Calculated properties

Calculations on a fluorine interstitial adjacent to substitutional zinc (F_i–Zn_Si) in diamond cubic silicon (charge +1, spin 1, about Cs symmetry, nucleus: Si with 3 Si at 2.32 to 2.34 Å and 1 Zn at 2.44 Å, with the most spin) with DD-PBE0 on HSE06 geometries (remark: the ground state is unsure; not fully relaxed; sensitive to the k-mesh; the isotropic part lacks core polarization) yield a Fermi-contact hyperfine coupling a for silicon-29 of -17.3 MHz and a ²⁹Si anisotropic HFCC A_aniso (A∥ = A_iso + 2A_aniso) of -14.2 MHz.
Calculations on Sb on N's site in beta-Si3N4 in P63/m (charge -3, spin 1/2, on the N site with 3 Si at a mean 1.74 Å, about C1 symmetry, nucleus: Si with 3 N at 1.78 to 1.84 Å and 1 Sb at 2.49 Å, 2.49 Å from the atom with the most spin) with r2SCAN on HSE06 geometries (remark: this charge is never the stable one; the isotropic part lacks core polarization) yield a Fermi-contact hyperfine coupling a for silicon-29 of -91.2 MHz and a ²⁹Si anisotropic HFCC A_aniso (A∥ = A_iso + 2A_aniso) of -14.7 MHz.
With DD-PBE0 on HSE06 geometries, we obtain for a hydrogen interstitial adjacent to a tin-on-silicon substitution (H_i–Sn_Si) in α-quartz silicon dioxide (charge 0, spin 1/2, about C1 symmetry, nucleus: Si with 4 O at 1.59 to 1.62 Å, 3.3 Å from the atom with the most spin) (remark: the isotropic part lacks core polarization) a Fermi-contact hyperfine coupling a for silicon-29 of -8.15 MHz and a ²⁹Si anisotropic HFCC A_aniso (A∥ = A_iso + 2A_aniso) of -1.46 MHz.
Calculations on C on N's site in Si2N2O in Cmc21 (charge 0, spin 1/2, about C1 symmetry, nucleus: Si with 1 O at 1.63 Å, 2 N at 1.72 to 1.73 Å and 1 C at 1.80 Å, 1.8 Å from the atom with the most spin, mean of 2 alike) with HSE06 (remark: the isotropic part lacks core polarization) yield a Fermi-contact hyperfine coupling a for silicon-29 of 37.0 MHz and a ²⁹Si anisotropic HFCC A_aniso (A∥ = A_iso + 2A_aniso) of -1.14 MHz.